According to r²SCAN, InBPSb (R3m) has an electronic density of states near the Fermi level (within about 0.2 eV) of 0.299 states/eV per atom and a ⟨v_F⟩ of 8.843 10⁵ m/s. At the GGA-PBEsol level, tetragonal ZnPbAl (P4mm) shows a cell volume per atom of 22.1 Å³ per atom. According to AM05, orthorhombic zirconium germanate (Pmn2_1) (-1.5% isotropic strain within the (100) plane) has a hole conductivity effective mass (directional harmonic mean) of 1.741 m₀. At the r²SCAN level, monoclinic tantalum diarsenide (C2/m) shows a cell volume per atom of 18.1 Å³ per atom. At the GGA-PBEsol level, monoclinic Ga6N5P (Cm) (+4.5% uniaxial deformation along [010]) shows a strain-induced change in total energy of 17.55 meV atom⁻¹ and a uniaxial normal stress (compression negative) of 9.817 GPa. At the HSE06@PBE level, trigonal In3P2As (P3m1) (+1.5% equibiaxial strain in (0001), other strain components zero) shows a computed direct gap E_g,dir of 0.882 eV. According to GGA-PBE, monoclinic ordered Mg0.5Cd0.5Se0.75Te0.25 (Cm) has an E_f of -0.86 eV atom⁻¹. At the GGA-PBEsol level, TaMnPb2Si2 (C2/m) shows a total magnetic moment per atom of 0.56 Bohr magnetons per atom.